First-principles data

HSE06 on r2SCAN geometries predicts that an In atom (bonded to 5 O; to 6 O without the defect; 2.62 Å from the defect) at an O vacancy with one H 2.6 Å away (charge -1; as H on metal; the missing O was bonded to 4 In; the metals nearest to the vacant site are In at 1.8 Å, In at 2.1 Å, In at 2.3 Å, In at 3.0 Å and In at 3.9 Å) in amorphous In$_{2}$O$_{3}$ (remark: such values missed their lab check, which had only other elements; a learned potential made the glass; it may ionize in a larger cell; metals trap two of the electrons, and in HSE06 such forms are almost never as stable as charge +1) has a ¹¹⁵In NQCC (C_Q) of 308 MHz.